First-principles data

Within PBEsol+DMFT, Ca₅VO₆ in C2/m (+1% [010] uniaxial strain) (remark: not the ground state) is found to have a highest long-lived on-site d-electron moment in the paramagnetic (PM) phase of 2.937 μ_B and a max. d-shell μ_inst of 3.005 μ_B.
LaMnSi3 in Fmm2 was studied in PBEsol+DMFT, where its highest long-lived on-site d-electron moment in the paramagnetic (PM) phase equals 0.519 μ_B, its max. d-shell μ_inst equals 1.993 μ_B and its quasiparticle mass renormalisation equals 1.386.
ScCo2Pb in Fm-3m was studied in PBEsol+DMFT, where its highest long-lived on-site d-electron moment in the paramagnetic (PM) phase equals 0.512 μ_B, its max. d-shell μ_inst equals 1.431 μ_B and its quasiparticle mass renormalisation equals 2.092.
V₂PtGa in P4/mmm was studied in PBEsol+DMFT, where its highest long-lived on-site d-electron moment in the paramagnetic (PM) phase equals 0.520 μ_B, its max. d-shell μ_inst equals 1.969 μ_B and its quasiparticle mass renormalisation equals 1.498.